Computed values

formula, symmetry, case, theory, remark, result
A15 W, -, "substitutional Sn dopant (SnW) (14-fold site), 1-in-32 replacement", optB86b-vdW, -, electronic density of states near the Fermi level (within about 0.4 eV) 0.485 states/eV per atom
tetragonal CaScSn6, #123, "Sr dopant on a Ca site (SrCa), 1-in-4 replacement", DFT (PBEsol), -, electronic density of states near the Fermi level (within about 0.4 eV) 0.465 states/eV per atom
V15Co, Cmmm, "Mn substituting for V (site 2 of 7), 3.33% Mn", HSEsol, doubtful: it relaxed to a cell whose proportions differ from the given one's by over 8%, electronic density of states near the Fermi level (within about 0.4 eV) 0.884 states/eV per atom
La2Ni2GeSi, P4mm, "Zn substituting for Si, 1 in 4", r2SCAN meta-GGA, -, electronic density of states near the Fermi level (within about 0.4 eV) 0.707 states/eV per atom
monoclinic Si3CSn2, #8, -, MS2, -, electronic density of states near the Fermi level (within about 0.4 eV) 0.067 states/eV per atom
A15 V3Al, -, "As dopant on an Al site (As_{Al}), 25% As substitution", TASK, -, electronic density of states near the Fermi level (within about 0.4 eV) 1.033 states/eV per atom; spin polarization ratio near the Fermi energy -24.85 %; total magnetization of the cell 5.801 μ_B; largest local magnetic moment (spin contribution) 0.409 μ_B
Hf4NbC5, C2/m, "Zr substituting for Hf (site 1 of 2), 1 in 12", HSE06 hybrid DFT, -, electronic density of states near the Fermi level (within about 0.4 eV) 0.161 states/eV per atom
tetragonal Hf3Al2, #136, -, r²SCAN+SOC, -, electronic density of states near the Fermi level (within about 0.4 eV) 0.845 states/eV per atom
A15 Mo3Pt, Pm-3n, -, GAM, -, electronic density of states near the Fermi level (within about 0.4 eV) 1.021 states/eV per atom; G_VRH 117.7 GPa; Hill-averaged Young's modulus 305.9 GPa; elastic stiffness c11 517.6 GPa; elastic stiffness c12 122.0 GPa; elastic stiffness c44 82.04 GPa
orthorhombic Ti3Ir2NiInAl2, #38, "neutral Al vacancy (VAl), 27 atoms per supercell", HISS, -, electronic density of states near the Fermi level (within about 0.4 eV) 0.287 states/eV per atom
monoclinic Ta2WGe3Si3, #5, "neutral Si-on-Ge antisite (SiGe) (14-fold site), 27 atoms per supercell", BEEF-vdW, -, electronic density of states near the Fermi level (within about 0.4 eV) 0.299 states/eV per atom
monoclinic Sb2AsS2, #12, "Al dopant on a S site (AlS) (3-fold site), 5% Al substitution", rVV10, -, electronic density of states near the Fermi level (within about 0.4 eV) 0.147 states/eV per atom
cubic V3Te, #223, "Ta dopant on a vanadium site (Ta_{V}), 1-in-24 replacement", MS0, -, electronic density of states near the Fermi level (within about 0.4 eV) 0.611 states/eV per atom
hexagonal HfMoN2, #187, -, DFT-LDA, -, electronic density of states near the Fermi level (within about 0.4 eV) 0.434 states/eV per atom
VPd8, I4/mmm, "Au substituting for Pd (next to 10 Pd and 2 V), 1 in 24", DFT (PBEsol), -, electronic density of states near the Fermi level (within about 0.4 eV) 1.019 states/eV per atom
Ti4N3, R-3m, "S substituting for N (site 2 of 2), 1 in 12", DFT (PBEsol), "doubtful: the average over energy may be far from the value at the Fermi level itself, and can even change the other way", electronic density of states near the Fermi level (within about 0.4 eV) 0.485 states/eV per atom